amorphous InGaZnO4 of low density (5.24 g/cm³), O atom (bonded to 3 In; 3.40 Å from the defect) at interstitial H (charge +1; as a hydroxyl; nearest metals Zn at 2.5 Å, Zn at 2.5 Å, In at 2.8 Å, In at 2.8 Å and Ga at 2.9 Å)
functional: LAK on r2SCAN geometries
remark: such values missed their lab check; a learned potential made the glass; includes a lasting rearrangement of the glass
C_Q (e²qQ/h) of ¹⁷O: 3.06 MHz

amorphous SiO2 with 4.1 OH/nm², reaction [C2H3O2]* + Ru(chd)(CO)3 → [C2H3O2]Ru(chd)(CO)2* + CO (Ru(chd)(CO)3 = tricarbonyl(1,3-cyclohexadiene)ruthenium) at a full inhibitor layer of acetic acid (bound by AcOH + OH* → C2H3O2* + H2O; 3.4 per nm²), 1.45 nm² cell, gas at 10 Pa
functional: transition-state theory on r2SCAN+rVV10
remark: not checked against measurements; from a constrained structure, not a true saddle; one patch of a glass that a learned potential made; the slab has a lower form; with estimated vibrations
log10(r_net / s⁻¹) per site at 150 °C, competing reactions neglected: -13.0
log10(r_net / s⁻¹) per site at 250 °C, competing reactions neglected: -10.6
log10(r_net / s⁻¹) per site at 350 °C, competing reactions neglected: -8.9

the reaction Ta(NH3)Cl3* → Ta(HCl)(NH2)Cl2* on N-terminated ε-TaN(10-11)
functional: harmonic transition-state theory on r2SCAN+rVV10//rev-vdW-DF2
remark: the same calculation in rev-vdW-DF2 missed its lab check on barriers
log10 of the forward rate constant in s⁻¹ at 200 °C: -10.4
log10 of the forward rate constant in s⁻¹ at 300 °C: -6.5
log10 of the forward rate constant in s⁻¹ at 400 °C: -3.7
lg(k_rev/s⁻¹) at 300 °C: 6.0

fluorinated monoclinic HfO2(-111), with 18.3 F per nm², band of the Hf-F stretch of F bonded to Hf (6 modes per cell), 1.3 nm² cell
functional: PBEsol
remark: such values missed their lab check in r2SCAN+rVV10
harmonic band position averaged over modes with intensities as weights: 649 cm⁻¹

cubic Cu (Fm-3m), open [11-2] step on the (111) surface, unreconstructed, one layer high, from the vicinal (132) surface with terraces 5.0 Å wide
functional: PBEsol
remark: such dipoles came out smaller than the few measured ones
step-edge dipole p_step per unit cell along the step (positive if the work function drops): 0.255 D

reaction TaCp(CO)4(g) + 2 SiH3N(CH3)2(g) → TaSi2(s) + 2 CH3NCH2(g) + 5/3 CH3CCH(g) + 4 CO(g) + 19/6 H2(g)
functional: optB88-vdW//rev-vdW-DF2
remark: this method missed its lab check, putting depositions too far uphill
reaction energy without zero-point or thermal corrections: 7.53 eV
Gibbs free energy change at 200 °C for gaseous reactants and products each at 1 bar: 1.63 eV
Gibbs free energy change at 300 °C for gaseous reactants and products each at 1 bar: 0.54 eV
Gibbs free energy change at 400 °C for gaseous reactants and products each at 1 bar: -0.55 eV

amorphous TiO2 with 4.1 OH/nm², MoCl5 adsorbed on a full inhibitor layer of acetylacetone (enol) (bound by Hacac + OH* → C5H7O2* + H2O; 2.0 per nm²), 1.46 nm² cell
functional: transition-state theory on optB88-vdW//r2SCAN+rVV10
remark: not checked against measurements; one patch of a glass that a learned potential made; with estimated vibrations
Arrhenius E_des for intact molecular desorption at 400 °C: 0.95 eV
log10(k_des/s⁻¹) for molecular desorption at 250 °C: 7.4
log10(k_des/s⁻¹) for molecular desorption at 400 °C: 9.4
log10(k_des/s⁻¹) for molecular desorption at 550 °C: 10.7

the aqueous cleavage of the Ga-N bond of Ga(OH)2(H2O)-NHGa(OH)2(H2O) (a cluster model of GaN) by two HF, 3 further explicit waters, etchant at 1 mol/L, its parts already together, a path on which the metal first binds the new group
functional: ωB97M-V/SMD//B3LYP-D4
remark: this method missed its lab check; no saddle was found, so a constrained structure stands in for it; includes the metal's uptake of water; the metal may hold too few waters; forms with a further bridge, which can be much lower, were left out
ΔG(TS3, Ga–N cleavage + H transfer) vs. separated reactants at 25 °C: 4.1 kJ/mol

(Al, Ge)-codoped ZrO2 in the antipolar Pbca structure (12.5% and 6.25% cation substitution, respectively, with compensating vacancies at 3.12% of O sites), stress-free, one quasi-random Zr26Al4Ge2O62 cell
functional: LDA
remark: not checked against measurements
smallest pseudocubic lattice constant: 4.946 angstrom
second-longest pseudocubic lattice parameter: 5.017 angstrom
pseudocubic long-axis length: 5.157 angstrom

cyclo[CCCHCHCH] adsorbed on Si/Ti-terminated C54-TiSi2(131) (axes a < b < c)
functional: RPBE//rev-vdW-DF2
remark: the same calculation in rev-vdW-DF2 missed its lab check
formation energy relative to CH4(g) and H2(g): 6.14 eV

the reaction MoH2(EtCp)2(g) + 2 NH3(g) → Mo(s) + 6 C2H4(g) + 2 HCN(g)
functional: CCSD(T) with measured sublimation enthalpies
enthalpy change of the reaction at 298 K: 5.26 eV

Se + Te system (two neutral atoms in free space), lowest electronic state found, head-on collision, by centre-of-mass energy
functional: scalar-relativistic ωB97M-V
remark: not checked against measurements
distance of closest approach r0 at E = 1 eV: 1.892 angstrom
distance of closest approach r0 at E = 3 eV: 1.824 angstrom
distance of closest approach r0 at E = 10 eV: 1.671 angstrom
distance of closest approach r0 at E = 30 eV: 1.460 angstrom
distance of closest approach r0 at E = 100 eV: 1.173 angstrom
distance of closest approach r0 at E = 300 eV: 0.919 angstrom

hydroxylated monoclinic ZrO2(-111), with 4.5 bridging OH per nm², surface O atom (bonded to 2 H and Zr; accepting an H bond from O, donating an H bond to O; 0.6 Å above the adsorbate-free surface's top heavy atom) beside reacted acetylacetone (enol) (split into C5H7O2 (on Zr) and H (on O)), coverage 0.75 per nm²
functional: r2SCAN ΔSCF on r2SCAN+rVV10 geometries
remark: its lab check passed, but had no case like this; other products may be lower
BE(O 1s) relative to E_vac of the surface prior to adsorption (single-line experimental calibration): 538.17 eV
O 1s binding energy shift relative to the substrate peak: 3.51 eV
initial-state component of the O 1s binding energy shift with respect to the substrate line: 1.64 eV
relaxation contribution to the O 1s chemical shift with respect to the substrate peak: 1.87 eV

amorphous HfAl2O5, reaction Al-O + H2O → Al-OH + H-O of one molecule with one Al-O bond, at one 1.75 Å bond picked as typical, with the attacked Al bonded to 4 O, and the leaving O to 1 Al and 2 Hf at angles of 96° and 126° to the bond
functional: transition-state theory on r2SCAN+rVV10
remark: not checked against measurements; a learned potential made the glass; other bonds change too; the search is unsure in glasses with a metal; the attacked bond doesn't fully break; includes a lasting rearrangement of the glass; no tunnelling or back reaction
log₁₀ of the pseudo-first-order rate constant per bond in s⁻¹, in equilibrium with gas at 1 bar and 400 °C: -5.1
log₁₀ of the pseudo-first-order rate constant per bond in s⁻¹, in equilibrium with gas at 1 bar and 900 °C: -0.7

otherwise clean Si(001)-2×1, with one P atom in the nearest like top site that isn't bonded to the site, reaction H* + H* → H2(g) (recombinative desorption) at neighbouring atoms of two dimers in one row (Si-H and Si-H), 2.36 nm² cell
functional: HSE06-D3(BJ)//r2SCAN+rVV10
remark: not checked against measurements; a bare dimer is flat rather than buckled in some state; includes a rearrangement after desorption
energy cost of desorbing the gaseous product from the surface: -0.15 eV

alpha-Al2O3, C substitutional on Al complexed with a Ge substitutional on Al, charge +2, C3 symmetry, local vibrational mode: the 2nd highest of 2, mostly of atoms other than the defect's C
functional: PBEsol at r2SCAN's lattice
remark: its lab check passed, but had no case like this
harmonic vibrational wavenumber: 1030 cm⁻¹

4H-SiC (P63mc), Zn on Si's site, 4H polytype, hexagonal (h) Si site, charge -2, no free-carrier scattering, 1e20 defects/cm³, averaged over directions
functional: HSE06 (partly with r2SCAN force constants) + T-matrix and Boltzmann transport
remark: the same calculation in r2SCAN missed its lab check on dopants that give free carriers; from a small supercell, whose images affect the defect strongly
κ_lat at room temperature with the defects modeled as pure mass disorder: 265 W m⁻¹ K⁻¹

extra H atom at an interstitial site near the amorphous HfO2/amorphous In3GaZn2O8 interface, 0.8 Å into the amorphous In3GaZn2O8 from interface 2, bonded to 1 O at charge +1, bonded to 1 In at charge -1
functional: HSE06
remark: one site in one model; shallow levels aren't counted
only stable charge state within the gap of amorphous In3GaZn2O8: 1 e

Au (Fm-3m), Cd on Au's site
functional: r2SCAN
remark: the same calculation in PBEsol missed its lab check
trace of the relaxation volume tensor: 1.8 Å^3
slope of the defect formation energy versus biaxial strain in the (111) plane (tensile positive): -9 meV/%
dE_f/dε (uniaxial stress ∥ [100], tensile ε > 0): -1 meV/%

NH* + * → H* + N* on Co/Si-terminated CoSi2(110), with * a surface site
functional: optB88-vdW//rev-vdW-DF2
remark: not checked against measurements
reaction energy E_rxn, non-interacting separate adsorbates: 0.88 eV

clean Rh(111) surface, O atom (in CO; bonded to C; one of 2 alike) of reacted Mo(CO)6 (split into C4MoO4 (on Rh) and 2 × CO (on Rh)), coverage 1.01 per nm²
functional: RPBE ΔSCF on r2SCAN+rVV10 geometries
remark: its lab check passed, but had no case like this; other products may be lower
O 1s BE (vs. EF, one-point calibration to experiment): 530.29 eV

indium zinc oxide (amorphous, 1 In per 3 Zn), O atom (bonded to 1 In and 3 Zn; 2.92 Å from the defect) at an O vacancy holding two H (charge 0; as two H on metals; the missing O was bonded to 3 In and 1 Zn; nearest metals In at 2.1 Å, Zn at 2.1 Å, In at 2.2 Å, In at 2.6 Å and Zn at 2.9 Å)
functional: LAK on r2SCAN geometries
remark: such values missed their lab check; a learned potential made the glass
C_Q (e²qQ/h) of ¹⁷O: 2.41 MHz

2H-WSe2 (P6_3/mmc), Cl substitutional on Se complexed with a missing Se atom, 2H polytype, at the measured lattice, charge +1
functional: r2SCAN
mean Bader charge on 3 W atoms at 1.8 Å from the defect centre: 0.95 e
mean Bader charge on 12 Se atoms at 3.6 Å from the defect centre: -0.52 e

clean TiN(100), reaction MoOF4 → MoOF3* + F* at a full inhibitor layer of aniline (bound by aniline → C6H6N* + ½ H2; 4.5 per nm²), 1.78 nm² cell, gas at 10 Pa
functional: transition-state theory on rev-vdW-DF2//r2SCAN+rVV10
remark: not checked against measurements; from a constrained structure, not a true saddle; the adsorbed precursor is ionized, so this holds only at about one per cell; the inhibitors move aside, over an unknown barrier; the top may be a constrained point on the way into the layer; with estimated vibrations
Arrhenius activation energy of the reaction from the adsorbed state at 400 °C: 1.47 eV
log10 of the forward rate constant from the adsorbed state (s⁻¹) at 400 °C: 1.2

gas-phase reaction BiH2(hmds) → BiH + SiMe3(NHSiMe3), hmds: bis(trimethylsilyl)amido
functional: transition-state theory on CCSD(T)//PBE0-D3(BJ)
remark: not checked against measurements; the products need a change of spin
log10 of the high-pressure-limit rate constant in s⁻¹ at 200 °C: -1.8
log10 of the high-pressure-limit rate constant in s⁻¹ at 300 °C: 0.8
log10 of the high-pressure-limit rate constant in s⁻¹ at 400 °C: 2.6

Si(100)-(2×1), with one H on each dimer atom, etch step (*Si)2(*SiH)SiF + HF(g) + HF(g) → (*Si)2SiF2 + *SiH2 + HF(g) (HF breaking the Si-Si dimer bond, with a second HF as the proton's relay), 1.18 nm² cell
functional: transition-state theory on RPBE//r2SCAN+rVV10
remark: r2SCAN+rVV10 missed its lab check on barriers
log10 k (k in s⁻¹) at 25 °C, starting from the adsorbed state: -12.2

clean Ru(0001) surface, reaction [C5H7O2]* + Ru(C6H6)(chd) → [C5H7O2]Ru(C6H6)* + chd (Ru(C6H6)(chd) = (benzene)(1,3-cyclohexadiene)ruthenium) at a full inhibitor layer of acetylacetone (enol) (bound by Hacac → C5H7O2* + ½ H2; 2.5 per nm²), 1.57 nm² cell
functional: r2SCAN+rVV10
remark: not checked against measurements
ΔEr for non-interacting reactants going to non-interacting products: 2.02 eV

layered hexagonal (held flat) AlN with Lu on 8.33% of the cation sites, clamped to the wurtzite phase's (0001) plane at +2% biaxial strain, one quasi-random Al44Lu4N48 cell
functional: LDA
remark: the same calculation in HSE06 missed its lab check
theoretical E_gap (counting any defect levels): 2.78 eV

amorphous Si3N4 with 4.3 NH2 and 4.3 NH per nm², reaction N-H* + MoO2Cl2 → N-MoO2Cl* + HCl at a full inhibitor layer of acetic acid (bound by AcOH + NH2* → C2H3O2* + NH3; 4.3 per nm²), less one molecule per cell,, 1.16 nm² cell, gas at 10 Pa
functional: transition-state theory on r2SCAN+rVV10
remark: not checked against measurements; its edge-sharing tetrahedra may be unusually reactive; one patch of a glass that a learned potential made; the slab has a lower form; with estimated vibrations
log10(r_net / s⁻¹) per site at 250 °C, competing reactions neglected: 1.1
log10(r_net / s⁻¹) per site at 400 °C, competing reactions neglected: 0.8
log10(r_net / s⁻¹) per site at 550 °C, competing reactions neglected: 0.6

TiO2:Ga (rutile, 2 Ga_Ti + 1 V_O in 8 f.u.), lowest arrangement found, (110) film at 0% biaxial strain, space group P1, the ideal rutile cell's axes a ≤ b
functional: PBEsol
remark: the same calculation in PBEsol on the r2SCAN+rVV10 structure missed its lab check; for one orientation of the dopants
optical dielectric constant along the a axis: 5.97
electronic dielectric constant ε∞ along b: 6.06
electronic (ion-clamped) permittivity along c: 6.95

extra H atom at an interstitial site near the amorphous Al2O3/amorphous InGaZn4O7 interface, 3.9 Å into the amorphous InGaZn4O7 from interface 2, bonded to 1 O at charge +1, bonded to 1 In + 1 Zn at charge -1
functional: TASK
remark: one site in one model; one charge is only metastable; the glass itself may hold the carrier; includes a wider rearrangement of the stack; its depth differs with its charge; the same calculation in HSE06 missed its lab check
(+1/-1) charge transition level above the a-InGaZn4O7 VBM: 2.40 eV

AlH(CH3)Br* → AlH(CH3)* + Br* on the Al-terminated Al3Ta(110) surface
functional: harmonic transition-state theory on rev-vdW-DF2
remark: this method missed its lab check on barriers; no saddle was found on the path
log10 of the forward rate constant in s⁻¹ at 200 °C: 9.5
log10 of the forward rate constant in s⁻¹ at 300 °C: 10.3
log10 of the forward rate constant in s⁻¹ at 400 °C: 10.8
log10 of the reverse reaction rate per site in s⁻¹ at unit coverages and 300 °C: 13.1
log10 of the reactive uptake coefficient per gas-surface collision at T = 300 °C: 0.0